Calculated properties

Q: What does DD-PBE0 on HSE06 geometries give for Sc at the Hf position adjacent to the O vacancy (Sc_Hf–V_O) in ordered Hf₀.₅Zr₀.₅O₂ (space group Pc, No. 7) (polar orthorhombic phase, Hf and Zr in alternate (001) planes, charge 0, spin 1/2, on the O site with 2 Hf and 1 Zr at a mean 2.11 Å, about C1 symmetry, nucleus: Sc with 6 O at 2.11 to 2.29 Å, part of the defect, 3.91 Å from the atom with the most spin) (remark: not checked against measurements)?
A: The eQV_zz/h at the ⁴⁵Sc nucleus is -24.7 MHz.

Task: estimate the r2SCAN+rVV10 result for the 180° domain boundary on (112̄0) in wurtzite Zn₀.₇₅₀Be₀.₂₅₀O (the armchair inversion boundary, one random arrangement of 240 sites).
Answer: single-domain lattice parameter a 3.085 angstrom and c-axis lattice constant of the single-domain state 5.000 angstrom

Task: estimate the HSE06 ΔSCF result for an O atom (bonded to 1 In at 2.00 Å, 1 Hf at 2.00 Å and 1 Zn at 2.04 Å; bonded to the added In; 1.2 Å into the amorphous HfO2 from the interface) at In on Hf's site (charge -1; 0.6 Å into the amorphous HfO2 from the interface) in a stack of amorphous HfO₂ on an amorphous InGaZn₄O₇ substrate (remark: atoms' shifts narrowly missed their lab check; one small model of the interface).
Answer: ΔBE (O 1s, same atom, with defect minus without) -0.41 eV

Task: estimate the r2SCAN+rVV10 result for a shorted capacitor of polar (Pca21) Hf0.5Zr0.5O2 (111) between Pt(111) electrodes (10 cation planes thick, ordered alloy, fcc Pt strained to fit the film, abrupt single-domain model, polarization counted from cubic fluorite) (remark: not checked against measurements; an electrode reconstructed).
Answer: ratio of the out-of-plane polarization in the middle of the film to that of the bulk 100 %

Q: What does RPBE//r2SCAN+rVV10 give for the reaction NH3(g) + CH3* → NH2* + CH4(g) (exchange with a surface group; the molecule's H atom bonds to the surface group's C atom, and the rest of the molecule stays on the surface) at a surface Ga atom on otherwise H-terminated GaN(0001) under +3.0% in-plane strain (H on three top atoms in four, a neighbouring Ga bears H, 1.11 nm² cell) (remark: not checked against measurements)?
A: The E_ads of the unreacted molecule (negative = bound) is -1.13 eV, the ΔE_rxn from the separated reactants to the separated products is -0.47 eV, the reaction energy to the adsorbed product state, referenced to the separated reactants, before desorption is -0.06 eV and the desorption energy of the gaseous product is -0.42 eV.

Q: What does RPBE//rev-vdW-DF2 give for the elementary step SiHI₃* + * → SiHI₂* + I* on Mo₅Si₃(110) with Si termination (remark: it probably has a faster way to split; DFT didn't follow the whole path; the reactant is unbound in this method, so this means little)?
A: The energy barrier for the surface reaction from the adsorbed initial state is 0.27 eV.

Q: What does RPBE give for tin segregated at the Cu(001)∥TiN(001) coincidence interface (one solute atom per 0.83 nm², matched at 13:9 surface cells, rotated by 33.7°, TiN strained by 1.5% and 1.5%) (remark: not checked against measurements; an idealized interface, with no sites tried inside the TiN)?
A: The lowest segregation energy, referenced to a substitutional site in bulk Cu (negative values favour segregation) is -0.72 eV.

Task: estimate the r2SCAN+rVV10 result for a surface O atom (bonded to Ge, and to Ti of the adsorbate; level with the adsorbate-free surface's top heavy atom) beside the adsorbed product of the step O-H* + TiCl4 → O-TiCl3* + HCl on Ge(100)-(2×1) with every dimer capped by one OH and one H, the OH groups aligned on one side of the row (coverage 0.78 per nm²) (remark: the product may have lower forms).
Answer: bond length d(O-Ge) 1.83 angstrom and surface–adsorbate O–Ti bond length 1.73 angstrom

Q: What does HSE06 give for interstitial H close to the interface of HfO₂ on the Ga-terminated (001) surface of GaAs (0.1 Å into the GaAs from interface 2, the lower cation-terminated (001) face of GaAs against HfO2, bonded to 1 O at charge +1, bonded to 1 Ga + 1 Hf at charge -1) (remark: one site in one model; a metastable level; the H stays a proton, with its electrons on the stack's own atoms; this method missed its lab check; includes rebonding)?
A: The position of the vertical 0 → +1 level above the top of the valence band of GaAs is 0.26 eV, the E(q = +1, geometry of q = 0) − E(q = +1, relaxed geometry) is 0.92 eV and the ΔQ (+1/0) is 13.6 amu^½ Å.

Task: estimate the PBEsol result for the band of the C-H stretch of CH3 bonded to N (the highest in wavenumber of 3 such; 3 modes per cell) at the reacting site after the step O-H* + Hf(NMe2)4 → O-Hf(NMe2)3* + HNMe2 on (111) surface of MgO, hydroxylated with 13.1 bridging OH per nm² (0.9 nm² cell) (remark: not checked against measurements; the product may have lower forms).
Answer: infrared intensity I⊥ (per cell, field perpendicular to the surface plane) 6.8 km/mol

Q: What does r2SCAN+rVV10 give for perovskite SrZrO3 with 1 Al for Zr and 1 F for O in 8 formula units (lowest arrangement found, stress-free, space group P1, pseudocubic axes a ≤ b ≤ c) (remark: not checked against measurements; includes local shifts around the defects)?
A: The polar displacement parallel to a averaged over zirconium sites is 0.000 angstrom, the average polar displacement of Zr along b is 0.006 angstrom and the c component of the average Zr polar displacement is 0.032 angstrom.

Q: What does rev-vdW-DF2 give for the band of the O-H stretch of hydrogen-bonded OH bonded to Si (one mode per cell) at the reacting site after the step O-SiH2(NEt2)* + H2O → O-SiH2(OH)* + HNEt2 (earlier: SiH2(NEt2)2 binds at O-H and loses NEt2 as HNEt2) on amorphous InGaZnO4 with 6.9 OH per nm² (1.2 nm² cell) (remark: not checked against measurements; one small patch, and a learned potential made the glass; the product may have lower forms)?
A: The infrared intensity I⊥ (per cell, field perpendicular to the surface plane) is 24 km/mol.

Task: estimate the r2SCAN+rVV10//rev-vdW-DF2 result for the elementary step *SiClCH₃ → *SiCH₃ + *Cl on tetragonal-phase MoSi₂(110) with mixed Mo/Si termination (remark: not checked against measurements).
Answer: ΔEr (each adsorbed species calculated separately) -0.29 eV

Task: estimate the harmonic transition-state theory on r2SCAN+rVV10//rev-vdW-DF2 result for the bond-breaking step that turns adsorbed Hf(NH3)F3 into adsorbed Hf(NH2)F3 plus hydrogen adatom on Hf/N-terminated HfN(100) (remark: the same calculation in rev-vdW-DF2 missed its lab check on barriers; the barrier may be too low, as DFT didn't follow the whole path).
Answer: log₁₀ of the forward rate constant kf (s⁻¹) at 200 °C 12.8, log₁₀ of the forward rate constant kf (s⁻¹) at 300 °C 12.7, log₁₀ of the forward rate constant kf (s⁻¹) at 400 °C 12.6 and log10 kb (s⁻¹ per site, unit coverages) at 300 °C -2.7

Task: estimate the HSE06 on r2SCAN geometries result for an O atom (bonded to 3 In and 1 Zn at 2.09 to 2.30 Å) in amorphous In-Ga-Zn oxide (In:Ga:Zn = 3:1:1) (defect-free, quenched sample 7) (remark: such values missed their lab check; a learned potential made the glass).
Answer: electric quadrupole coupling constant C_Q of the O-17 nucleus -2.42 MHz

Task: estimate the CCSD(T)//ωB97X-D3(BJ) result for the gas-phase dissociative ionization e⁻ + MoO2Cl(NMe2) → MoO2(NMe2)⁺ + Cl + 2 e⁻ (remark: not checked against measurements; some of this molecule's thresholds have a large triples correction).
Answer: thermodynamic threshold energy at 0 K 12.23 eV

Task: estimate the r2SCAN result for S substituting for Cu at the Σ5 (210)[001] symmetric tilt grain boundary in fcc Cu (one S atom per 0.14 nm² of boundary, pulled along its normal at 0 K with the lateral lattice held, 30-site bicrystal 3.6 Å across at its narrowest with boundaries 12 Å apart, strain counted from the clean bicrystal's length, tension positive).
Answer: normal stress at 18% strain 10.0 GPa, normal stress at 21% strain 12.7 GPa and normal stress at 22.5% strain 13.6 GPa

Q: What does r2SCAN give for R3m-structured InGaZnO₄ with 7.7×10²⁰ W atoms per cubic centimeter in place of 6.25% of its Zn atoms (crystal with Ga and Zn in separate layers, periodic array of neutral dopants, at the undoped r2SCAN lattice, site symmetry 3m, no spin-orbit coupling) (remark: not checked against measurements)?
A: The Fermi level relative to the conduction band minimum is 1.402 eV.

Task: estimate the rev-vdW-DF2 result for the TS for inward diffusion of N into FM Ni(111) (the most weakly bound atom of an adsorbed layer of 4.2 N atoms/nm² (2 per cell), with the others left on the surface, between its most stable site up to 2.15 Å deep and that 2.15 to 4.3 Å deep).
Answer: z(N) − z(top atoms of clean surface) -2.12 angstrom, shortest N–Ni distance 1.69 angstrom, nearest-neighbor N–N distance between this atom and the rest of the layer 4.31 angstrom, Bader charge on N -0.84 e and change in the slab's magnetic moment -4.9 μ_B

Task: estimate the ωB97X-D3(BJ) result for the gas-phase ligand exchange via proton transfer In(CH₃)₃ + (CH₃)₂NNH₂ → In(CH₃N(CH₃)NH)(CH₃)₂ + CH₄.
Answer: internuclear separation of the reacting In–C bond in the first reactant 2.15 angstrom, MBO of the reacting In–C bond in reactant 1 1.03, q_Hirshfeld(In) in the first reactant 0.60 e, d(H–N) of the reacting bond in the second reactant 1.01 angstrom and MBO of the reacting H–N bond in reactant 2 0.99

Task: estimate the r2SCAN+rVV10 result for Zn-Hf co-doped wurtzite AlN with 16.7% Zn and 16.7% Hf on the cation sites ((0001) film at +1% biaxial strain, one quasi-random Al32Zn8Hf8N48 cell).
Answer: mean Bader charge on Al atoms 2.50 e

Q: What does DD-PBE0 on HSE06 geometries give for Rh on Ti's site in rutile TiO2 (space group P42/mnm) (charge +1, spin 1, about Cs symmetry, nucleus: Ti with 6 O at 1.82 to 2.16 Å, 3.66 Å from the atom with the most spin, mean of 2 alike) (remark: not checked against measurements)?
A: The CQ(⁴⁷Ti) is -25.4 MHz.

Task: estimate the r2SCAN+rVV10 on r2SCAN geometries result for interstitially incorporated W in amorphous HfO₂ (Fermi level at mid-gap) (remark: not checked against measurements; a learned potential made the glass).
Answer: most stable charge state 5 e

Task: estimate the HSE06 (partly with r2SCAN force constants) + T-matrix and Boltzmann transport result for interstitial C in zinc-blende GaP (space group F-43m) (charge +1, 1 unpaired electron, no free-carrier scattering) (remark: the same calculation in r2SCAN missed its lab check on dopants that give free carriers; the defect's scattering is probably a little low; leaves out scattering by the defect's spin or reorientation; from a small supercell, whose images affect the defect strongly).
Answer: defect concentration at which κ_latt(300 K) is 10% below its defect-free value 1.7e+18 cm⁻³ and defect concentration at which κ_latt(300 K) is 50% below its defect-free value 3.1e+19 cm⁻³